r2SCAN+SOC run on monoclinic V6C5 (C2/m) finished: electronic DOS in a window of about ±0.4 eV centered on the Fermi energy = 0.465 states/eV per atom